DFT results

Crystal & Symmetry & Case & Method & Result \\
\hline
monoclinic VSbP & C2/m, monoclinic & - & r2SCAN+rVV10 & density 6.38 g/cm³; energy above competing phases 434 meV/atom; cohesive energy 3.95 eV/atom; states at Fermi level 0.24 per eV per atom \\
Y3AlSb4 & Pmn21 & - & r2SCAN+rVV10 & density 5.47 g/cm³; energy above competing phases 30 meV/atom; cohesive energy 4.58 eV/atom; states at Fermi level 0.10 per eV per atom \\
triclinic ZnAl$_2$TaS$_6$ & P1, triclinic & - & r2SCAN+rVV10 & density 4.45 g/cm³; energy above competing phases 26 meV/atom; cohesive energy 4.79 eV/atom; states at Fermi level 0.08 per eV per atom \\
tetragonal Co$_3$Rh$_4$Be$_3$ & P4/mmm, tetragonal & - & DFT-PBEsol & density 9.43 g/cm³; energy above competing phases 49 meV/atom; states at Fermi level 0.79 per eV per atom \\
tetragonal Hf$_3$In$_2$Ga & I4mm, tetragonal & - & DFT-r2SCAN & density 11.03 g/cm³; energy above competing phases 56 meV/atom; cohesive energy 4.77 eV/atom; states at Fermi level 0.51 per eV per atom \\
orthorhombic Y$_5$Co$_{22}$Al$_3$ & Cmmm, orthorhombic & - & DFT-r2SCAN & density 7.11 g/cm³; energy above competing phases 25 meV/atom; cohesive energy 4.69 eV/atom; states at Fermi level 0.68 per eV per atom \\
trigonal CsInZr$_6$F$_{26}$ & P3m1, trigonal & - & r2SCAN+rVV10 & density 4.23 g/cm³; cohesive energy 5.71 eV/atom \\
half-Heusler yttrium platinum bismuthide & - & - & r2SCAN+D4 & density 10.97 g/cm³; energy above competing phases -168 meV/atom; states at Fermi level 0.01 per eV per atom \\
tetragonal CoAgSnGe$_2$ & I4/mmm, tetragonal & - & DFT-r2SCAN & density 7.90 g/cm³; energy above competing phases 222 meV/atom; cohesive energy 3.54 eV/atom; states at Fermi level 0.45 per eV per atom \\
tetragonal Ag$_2$Th$_2$N$_2$TeSe & P4/nmm, tetragonal & - & DFT-r2SCAN & density 9.01 g/cm³; energy above competing phases 23 meV/atom; cohesive energy 5.39 eV/atom \\
hexagonal In$_6$B & P6$_3$/mmc, hexagonal & - & DFT-r2SCAN & density 6.90 g/cm³; cohesive energy 2.80 eV/atom; states at Fermi level 0.41 per eV per atom \\
trigonal NiSc$_2$SbO$_6$ & P-31m, trigonal & - & r2SCAN+U+rVV10 & density 4.97 g/cm³; energy above competing phases 336 meV/atom; states at Fermi level 0.18 per eV per atom \\
orthorhombic Sr$_5$P$_2$O$_2$ & Pmn2$_1$, orthorhombic & - & DFT-r2SCAN & density 3.73 g/cm³; energy above competing phases 175 meV/atom; cohesive energy 4.25 eV/atom \\
orthorhombic Mn$_4$Si$_3$ & Cmcm, orthorhombic & - & DFT-r2SCAN & density 6.27 g/cm³; energy above competing phases 117 meV/atom; cohesive energy 4.09 eV/atom; states at Fermi level 0.25 per eV per atom \\
monoclinic BaAuInO$_4$ & P2/c, monoclinic & - & DFT-r2SCAN & density 7.13 g/cm³; energy above competing phases 170 meV/atom; cohesive energy 4.27 eV/atom \\
triclinic Zn$_4$CO & P1, triclinic & - & DFT-r2SCAN & density 5.89 g/cm³; energy above competing phases 86 meV/atom; cohesive energy 3.18 eV/atom; states at Fermi level 0.14 per eV per atom \\
rhombohedral AgHgSe$_2$ & R-3m, rhombohedral & - & r2SCAN+rVV10 & density 8.96 g/cm³; cohesive energy 2.42 eV/atom; states at Fermi level 0.512 per eV per atom \\
Tl2NiGeO5 & P21 & - & r2SCAN+U & density 8.01 g/cm³; energy above competing phases 53 meV/atom \\
orthorhombic Zr$_{10}$CoPd$_{10}$Pb$_9$Bi & Pmm2, orthorhombic & - & DFT-r2SCAN & density 10.11 g/cm³; energy above competing phases 52 meV/atom; cohesive energy 4.77 eV/atom; states at Fermi level 0.18 per eV per atom \\
RbInGeCl6 & P3 & no spin & DFT-r2SCAN & density 2.81 g/cm³; cohesive energy 3.07 eV/atom \\
tetragonal MgSn$_2$As$_2$ & I4$_1$/amd, tetragonal & - & r2SCAN+rVV10 & density 4.71 g/cm³; energy above competing phases 61 meV/atom; cohesive energy 3.23 eV/atom; states at Fermi level 0.16 per eV per atom \\
monoclinic Au$_4$ZrO$_4$ & C2, monoclinic & - & DFT-r2SCAN & density 11.38 g/cm³; energy above competing phases 101 meV/atom; cohesive energy 4.62 eV/atom; states at Fermi level 0.12 per eV per atom \\
monoclinic Bi$_2$IrTe$_5$ & P2$_1$/m, monoclinic & - & r2SCAN+rVV10 & density 7.91 g/cm³; energy above competing phases 98 meV/atom; cohesive energy 3.35 eV/atom; states at Fermi level 0.23 per eV per atom \\
rhombohedral Co$_3$SnSi & R-3m, rhombohedral & - & DFT-r2SCAN & density 7.67 g/cm³; energy above competing phases 160 meV/atom; cohesive energy 4.45 eV/atom; states at Fermi level 0.52 per eV per atom \\